Calculated properties

We ran PET-MAD-S 1.6 (machine-learned potential) on HgSiN2 (Pna2_1) (external pressure of 2.5 GPa) and found that its H − H(I-42d) is -1.82 meV atom⁻¹.